With LAK on r2SCAN geometries, we obtain for a Zn atom (bonded to 3 O; to 4 O without the defect; 2.47 Å from the defect) at an O vacancy holding one H (charge -1; as H on metal; the missing O was bonded to 2 Ga and 2 Zn; nearest metals Ga at 1.8 Å, Zn at 2.5 Å, Ga at 2.9 Å, In at 3.3 Å and Zn at 3.5 Å) in amorphous InGaZnO4 with a low mass density of 5.24 g cm⁻³ (remark: such values missed their lab check; a learned potential made the glass; it may ionize in a larger cell; metals trap two of the electrons, and in HSE06 such forms are almost never as stable as charge +1; includes a lasting rearrangement of the glass) a QCC C_Q for Zn-67 of 53.4 MHz.